First-principles data

Q: What does PBE0@PBE give for the (110) surface of zinc blende gallium(III) nitride (No. 216) (6.4 Å thick film)?
A: The electron affinity is 3.7 eV.
Experimentally, GaN (P63mc) has an electron affinity of 4.1 eV.

Task: estimate the PBE+D3(BJ) result for InGaAlP3 (P3m1).
Answer: mean electron mass 0.13 m_e

Q: What does PBEsol give for AlSb (F-43m)?
A: The lattice constant a is 6.169 Å, the density is 4.209 g/cm³, the mean distance to the nearest neighbour is 2.671 Å and the mean distance from Al to its 4 nearest neighbours is 2.671 Å.
When it is measured, a = 6.136 Å (sphalerite, 298 K) and the density is 4.26 g/cm³ (cubic, 298 K).

Task: estimate the PBE result for Al2B2P3N (No. 156).
Answer: density 2.764 g/cm³, mean distance to the nearest neighbour 1.932 Å, lattice constant a 3.333 Å, lattice constant c 11.40 Å, mean distance from N to its nearest neighbour 1.585 Å and mean distance from P to its nearest neighbour 2.024 Å

Task: estimate the PBE result for neutral antisite Ni on the Al sublattice (site 3 of 4) in Al4Cu2Ni (No. 160) (28-site supercell).
Answer: density of states within about 0.4 eV of the Fermi level 0.466 states/eV per atom

Q: What does LDA give for GST-124 (No. 166) (remark: doubtful)?
A: The density of states within about 0.2 eV of the Fermi level is 0.324 states/eV per atom.

Task: estimate the PBEsol result for the (010) surface of NiPdGe2 (No. 26) (6.0 Å thick film).
Answer: density of states within about 0.2 eV of the Fermi level 0.540 states/eV per atom

Task: estimate the r2SCAN result for Sb at the Ge position in Si2CGe (No. 115) (site fraction 1/8).
Answer: density of states within about 0.4 eV of the Fermi level 0.116 states/eV per atom

Task: estimate the PBE+D3(BJ) result for a freestanding sheet of SnTiS4 (No. 10) (1L).
Answer: ionization energy 6.3 eV

Task: estimate the HSE06 result for the (11-20) surface of ordered Mg0.25Cd0.25Zn0.5S (No. 160) (9.8 Å thick film).
Answer: theoretical smallest direct gap 3.435 eV

Q: What does LAK give for a neutral Y vacancy (next to 6 Te) in YTeF (R-3m) (24-atom cell, from the pure elements) (remark: doubtful: it includes the strain energy of another functional's geometry)?
A: The defect formation energy is 5.1 eV.

Q: What does LDA give for I at the Se position in Hg3SeTe2 (No. 156) (site fraction 1/4)?
A: The substitution energy is -0.2 eV.

Task: estimate the PBEsol result for the (100) surface of Pb4SnSe5 (I4/mmm) (4.3 Å film).
Answer: ionization energy 4.7 eV

Q: What does PBE give for RuCoAl4 (I4/mmm)?
A: The volume is 16 Å³/atom.

Task: estimate the SevenNet-l3i5 (machine-learned potential) result for half-Heusler NiMnSb (F-43m).
Answer: energy of formation -0.2 eV/atom

Task: estimate the PBEsol result for the (11-20) surface of ordered Ga0.5Al0.5As (No. 156) (6.0 Å thick film).
Answer: electron affinity 4.6 eV

Task: estimate the LDA result for the (11-20) surface of HfSiC2 (R3m) (9.9 Å film).
Answer: electron affinity 3.3 eV

Task: estimate the r2SCAN result for Br substituting for Te (site 4 of 8) in VMo3Te8 (Pm) (1 in 16).
Answer: density of states within about 0.4 eV of the Fermi level 0.343 states/eV per atom

Task: estimate the HSE06@PBE result for the (11-20) surface of B2AsSb (No. 160) (8.9 Å thick film).
Answer: theoretical band gap 0.9 eV

Q: What does r2SCAN give for a neutral vacancy on the Y sublattice in M'-type yttrium orthotantalate (relative to the pure elements, supercell of 24 atoms)?
A: The defect formation energy is 15.5 eV.

Task: estimate the PBE result for the (11-20) surface of GaIn2AsSb2 (No. 156) (4.5 Å thick film).
Answer: mean distance to the nearest neighbour 2.640 Å, distance between the film's outermost nuclei 3.142 Å and shortest distance between two atoms 2.472 Å

Q: What does r2SCAN give for the (11-20) surface of palladium monoselenide (No. 194) (5.7 Å thick film)?
A: The density of states within about 0.4 eV of the Fermi level is 0.564 states/eV per atom.

Q: What does HSE06@PBE give for the (0001) surface of alpha-quartz silicon dioxide (9.1 Å thick film)?
A: The electron affinity is 4.2 eV.
In experiments on SiO2 (phase not stated), the electron affinity is 0.9 eV.

Task: estimate the HSE06 result for the (010) surface of ordered Hf0.5Ti0.5O2 (No. 18) (7.6 Å thick film).
Answer: electron affinity 3.3 eV

Q: What does PBEsol give for Cu2AgAl (No. 10)?
A: The density of states within about 0.4 eV of the Fermi level is 0.283 states/eV per atom.

Task: estimate the PBE result for S at the N position (site 2 of 4) in ordered Mg0.5Zn0.5SiN2 (No. 4) (site fraction 1/16).
Answer: substitution energy 3.3 eV

Q: What does PBEsol give for the (001) surface of NaO3Br (No. 198) (6.7 Å thick film)?
A: The electron affinity is 2.4 eV.

Q: What does PET-OMat-S (machine-learned potential) give for the (110) surface of Ga2CrMn (No. 225) (6.2 Å thick film)?
A: The surface energy is 1.2 J/m2.

Q: What does PET-MAD-S 1.6 (machine-learned potential) give for the (010) surface of AlGa2NP2 (No. 8) (3.7 Å thick film)?
A: The surface energy is 0.7 J/m2.

Q: What does LDA give for a neutral Pt vacancy in IrPt (R-3m) (32-atom cell)?
A: The density of states within about 0.4 eV of the Fermi level is 1.243 states/eV per atom.

Task: estimate the PBE result for a neutral vacancy on the Zr sublattice in ordered Hf0.5Zr0.5 (No. 187) (supercell of 36 atoms, under hafnium-rich conditions).
Answer: defect formation energy 2.1 eV

Q: What does PBE give for Zn at the Ga position (next to 2 Bi and 2 Sb) in Ga4Sb3Bi (No. 115) (site fraction 1/16)?
A: The lattice constant a is 4.457 Å, the lattice constant c is 12.40 Å, the mean distance from the doped site to its 4 nearest neighbours is 2.701 Å and the change in volume per atom is -0.388 %.